Calculated properties

rhombohedral Cu2HN (No. 160) by r2SCAN => heat of formation 0.56 eV atom⁻¹
trigonal CoAuSn2 (No. 164) by PBE => heat of formation 0.00 eV atom⁻¹
monoclinic HfCo2PdSi4 (No. 6) by SevenNet-0 (machine-learned potential) => heat of formation -0.50 eV atom⁻¹
AgCuS (Cmcm) by PET-OMat-S (machine-learned potential) => heat of formation -0.11 eV atom⁻¹
monoclinic Pb5Si3C2 (No. 8) by PET-OMat-S (machine-learned potential) => heat of formation 0.47 eV atom⁻¹
HfZr2SiO8 (Pmm2) by PBE (remark: doubtful: it includes the strain energy of another functional's geometry) => heat of formation -2.95 eV atom⁻¹
tetragonal In2AlN2Sb (No. 119) by PET-MAD-S 1.6 (machine-learned potential) => heat of formation -0.34 eV atom⁻¹
tetragonal LaLiGa3 (No. 119) by LDA => heat of formation -0.59 eV atom⁻¹